DFT results

AsNiZn (P4/nmm, No. 129) by revTPSS (remark: doubtful: it includes the strain energy of another functional's geometry) → energy relative to the F-43m structure -38.05 meV/atom